First-principles data

Q: What does RPBE at r2SCAN's lattice give for a C$_{As}$-C$_{As}$ pair in zincblende BAs (charge 0, Cs symmetry, local vibrational mode: the 2nd highest of 12 found about its light atoms) (remark: the structure may be metastable in r2SCAN; further local modes may be missing)?
A: The harmonic vibrational frequency (64-site supercell, single k-point) is 893 cm^-1.

Task: estimate the r2SCAN+rVV10 result for the band of the symmetric C-H stretch of CH2 bonded to two C (mixed with the C-H stretch of CH2 bonded to two C; one mode per cell) at the reacting site after the step Ru(chd)(CO)3 → Ru(chd)(CO)2* + CO (chd = 1,3-cyclohexadiene) on β-Si3N4(0001) with 6.0 NH2 and 6.0 NH per nm² (1.5 nm² cell) (remark: such values missed their lab check in r2SCAN+rVV10; the product may have lower forms).
Answer: ω$_{harm}$ 2970 cm^-1, anharmonic frequency (Morse estimate) 2833 cm^-1 and harmonic band position after H → D exchange 2165 cm^-1

Q: What does r2SCAN+rVV10 give for the band of the Si-O stretch of OH bonded to Hf and Si (mixed with the torsion of OH bonded to Si; 2 modes per cell) at the reacting site before the step Hf-O-H* + ZnEt2 → Hf-O-ZnEt* + C2H6 (earlier: HfCl4 binds at O-H and loses Cl as HCl, then H2O replaces the grafted group's Cl with OH, releasing HCl (three times)) on α-cristobalite SiO$_2$(101) with a single-silanol density of 4.9 nm⁻² (1.6 nm² supercell) (remark: such values missed their lab check in r2SCAN+rVV10)?
A: The ω$_{harm}$ (intensity-weighted mean) is 843 cm^-1 and the harmonic band position after H → D exchange is 734 cm^-1.

Q: What does HSE06 at r2SCAN's lattice give for a Cu$_{Zn}$-Al$_{Zn}$ pair in ZnO (charge 0, C1 symmetry, local vibrational mode: the 3rd highest of 7) (remark: its lab check passed, but had no case like this; the structure may be metastable in r2SCAN)?
A: The harmonic vibrational wavenumber is 677 cm^-1.

Task: estimate the DFT (PBEsol) result for the band of the antisymmetric Ga-O stretch of O bonded to three Ga and Zn (mixed with the Zn-O stretch of O bonded to three Ga and Zn; one mode per cell) at the reacting site before the step O-GaMe2* + H2O → O-GaMe(OH)* + CH4 (earlier: GaMe3 binds at O-H and loses Me as CH4) on amorphous InGaZnO$_4$ surface with 6.9 OH groups per nm² (1.2 nm² supercell) (remark: such values missed their lab check in r2SCAN+rVV10; one small patch, and a learned potential made the glass; noisy force constants; less sure, as it couples to atoms that were held).
Answer: ω$_{harm}$ 551 cm^-1

Q: What does r2SCAN meta-GGA give for a V$_{Se}$-N$_{Se}$ pair in ZnSe (charge -1, Cs symmetry, local vibrational mode: the 3rd highest of 4, mainly a stretch of Zn-N) (remark: the structure may be metastable in r2SCAN)?
A: The harmonic vibrational wavenumber is 510 cm^-1, the harmonic vibrational frequency (64-site supercell, single k-point) is 512 cm^-1 and the localised-mode wavenumber in the harmonic approximation for ¹⁵N rather than ¹⁴N on the defect's N site is 495 cm^-1.

Q: What does rev-vdW-DF2 give for the band of the symmetric Si-Cl stretch of Cl bonded to Si (mixed with the motion of the slab's own bonds; one mode per cell) at the reacting site after the step O-H* + SiCl4 → O-SiCl3* + HCl on hydroxylated α-Al2O3(0001), with 15.3 bridging OH per nm² (1.4 nm² cell) (remark: such values missed their lab check in r2SCAN+rVV10; the product may have lower forms; less sure, as it couples to atoms that were held)?
A: The ω$_{harm}$ is 423 cm^-1.

Task: estimate the HSE06-D3(BJ) result for the band of the bend of OH bonded to Al (mixed with the Al-O stretch of OH bonded to Al; 4 modes per cell) at the reacting site before the step O-H* + HfCl4 → O-HfCl3* + HCl on AlN(10$\bar{1}$0) surface with each top-layer Al capped by one OH and each top-layer N by one H (0.9 nm² supercell).
Answer: ω$_{harm}$ (intensity-weighted mean) 848 cm^-1

Q: What does PBEsol at r2SCAN's lattice give for a H$_{i}$-V$_{O}$ pair in hafnon (HfSiO$_4$) (charge -2, C1 symmetry, local vibrational mode: the only one)?
A: The harmonic vibrational frequency (96-site supercell, single k-point) is 1662 cm^-1.

Task: estimate the r2SCAN+rVV10 result for the band of the antisymmetric C-H stretch of CH3 bonded to C (3 modes per cell) at the reacting site after the step O-H* + GaEt3 → O-GaEt2* + C2H6 on hydroxylated monoclinic HfO2(-111), with 2.3 terminal OH and 2.3 bridging OH per nm² (1.3 nm² cell) (remark: such values missed their lab check in r2SCAN+rVV10; the product may have lower forms).
Answer: ω$_{harm}$ (intensity-weighted mean) 3068 cm^-1, anharmonic frequency (Morse estimate) 2936 cm^-1 and harmonic band position after H → D exchange 2271 cm^-1

Q: What does RPBE at r2SCAN's lattice give for a Be$_{i}$-P$_{N}$ pair in GaN (charge +2, Cs symmetry, local vibrational mode: the highest of 6)?
A: The harmonic vibrational wavenumber is 776 cm^-1.

Q: What does DFT (PBEsol) give for the band of the antisymmetric deformation of CH3 bonded to C (mixed with the bend of CH bonded to two C and Pt; one mode per cell) at the reacting site after the step Pt(MeCp)Me3 → Pt(MeCp)Me2* + Me* on Ir(111) (clean) (1.0 nm² supercell) (remark: such values missed their lab check in r2SCAN+rVV10; other bonds also changed, which the equation doesn't show; the product may have lower forms)?
A: The ω$_{harm}$ is 1362 cm^-1.

Q: What does DFT (PBEsol) give for the band of the antisymmetric Ge-Si stretch of SiH2 bonded to two Ge (one mode per cell) at the reacting site before the step SiH2* → Si* + H2(g) (bridging the two atoms of one dimer (Ge and Ge)) on Si(001)-(2×1) with its outermost layer of Ge, otherwise H-terminated (2.4 nm² supercell) (remark: less sure, as it couples to atoms that were held)?
A: The ω$_{harm}$ is 312 cm^-1.

Q: What does PBEsol at r2SCAN's lattice give for N on O's site next to N on O's site in rhombohedral LaAlO3 (R-3c) (charge +3, C1 symmetry, local vibrational mode: the only one, mainly a stretch of N-N) (remark: its lab check passed, but had no case like this)?
A: The harmonic vibrational wavenumber is 1798 cm^-1.

Task: estimate the RPBE at r2SCAN's lattice result for Si on Hf's site next to a vacancy of Hf in HfZrO4 (Pc) (polar orthorhombic phase, Hf and Zr in alternate (001) planes, charge -4, C1 symmetry, local vibrational mode: the highest of 3, mainly a stretch of O-Si) (remark: its lab check passed, but had no case like this).
Answer: harmonic vibrational wavenumber 1028 cm^-1

Q: What does rev-vdW-DF2 give for the band of the bend of CH bonded to two C and Ru (the 2nd highest in wavenumber of 6 such; one mode per cell) at the reacting site after the step RuCp2 → Ru(C5H5)* + C5H5* on bare Mo(110) (1.1 nm² cell) (remark: such values missed their lab check in r2SCAN+rVV10; the product may have lower forms)?
A: The ω$_{harm}$ is 1242 cm^-1.

Task: estimate the PBEsol at r2SCAN's lattice result for a N$_{As}$-As$_{Ga}$ pair in GaAs (charge 0, C3v symmetry, local vibrational mode: the highest of 2, 2-fold degenerate).
Answer: harmonic vibrational frequency (64-site supercell, single k-point) 600 cm^-1

Task: estimate the DFT (PBEsol) result for a Si$_{Ge}$-Bi$_{Ge}$ pair in Ge (at the measured lattice, charge +1, C3v symmetry, local vibrational mode: the 2nd highest of 2, mainly a stretch of Bi-Si).
Answer: harmonic vibrational frequency (64-site supercell, single k-point) 320 cm^-1

Q: What does rev-vdW-DF2 give for the band of the symmetric Rh-C stretch of C bonded to O and three Rh (mixed with the skeletal bend at Rh bonded to C and 9 Rh; motion of the slab's own bonds; one mode per cell) at the reacting site after the step CoCp(CO)2 → Co(C5H5)(CO)* + CO* on Rh(111) (clean) (1.0 nm² supercell) (remark: such values missed their lab check in r2SCAN+rVV10; the product may have lower forms)?
A: The ω$_{harm}$ is 381 cm^-1.

Task: estimate the r2SCAN meta-GGA result for O on Se's site next to a vacancy of W in 2H-WSe2 (P63/mmc) (2H polytype, at the measured lattice, charge -1, Cs symmetry, local vibrational mode: the highest of 4) (remark: the ground state's spin is unsure).
Answer: harmonic vibrational wavenumber 607 cm^-1 and harmonic vibrational frequency with ¹⁸O substituted for ¹⁶O at the defect O atom 574 cm^-1

Q: What does r2SCAN meta-GGA give for a C$_{O}$ center in MgO (charge +4, C3v symmetry, local vibrational mode: the 2nd highest of 2, 2-fold degenerate) (remark: its lab check passed, but had no case like this)?
A: The harmonic vibrational wavenumber is 860 cm^-1 and the harmonic vibrational wavenumber after ¹²C → ¹³C isotopic substitution of the defect's C is 838 cm^-1.

Q: What does RPBE at r2SCAN's lattice give for Hf on In's site next to N on O's site in bixbyite In2O3 (Ia-3) (charge 0, C1 symmetry, local vibrational mode: the only one) (remark: its lab check passed, but had no case like this)?
A: The harmonic vibrational wavenumber is 715 cm^-1.

Q: What does r2SCAN meta-GGA give for a H$_{i}$-V$_{O}$ pair in antiferrodistortive TiSrO$_3$ (charge +1, Cs but nearly C2v symmetry, local vibrational mode: the 3rd highest of 3, a bend or wag of H across its bonds to Ti and Ti) (remark: the perfect host has unstable modes in r2SCAN; the H fills the vacancy; may lie within the host's longitudinal optical band)?
A: The harmonic vibrational wavenumber is 865 cm^-1 and the harmonic vibrational frequency (70-site supercell, single k-point) is 867 cm^-1.

Task: estimate the rev-vdW-DF2 result for the band of the antisymmetric Hf-Cl stretch of Cl bonded to Hf and In (one mode per cell) at the reacting site after the step HfCl4 → HfCl3* + Cl* on bare InP(110) (1.5 nm² supercell) (remark: the product may have lower forms).
Answer: ω$_{harm}$ 351 cm^-1

Q: What does RPBE at r2SCAN's lattice give for a H$_{i}$-Si$_{Sb}$ pair in GaSb (charge 0, C3v symmetry, local vibrational mode: the highest of 4, mainly a stretch of Si-H) (remark: rough, as the stretch pulls hard on its neighbours)?
A: The harmonic vibrational frequency (64-site supercell, single k-point) is 1895 cm^-1.

Task: estimate the rev-vdW-DF2 result for the band of the rock of CH3 bonded to three Ru (the lower in wavenumber of 2 such; one mode per cell) at the reacting site after the step AlMe2(OiPr) → AlMe(OiPr)* + Me* on bare Ru(0001) (1.0 nm² cell) (remark: such values missed their lab check in r2SCAN+rVV10; the product may have lower forms).
Answer: ω$_{harm}$ 441 cm^-1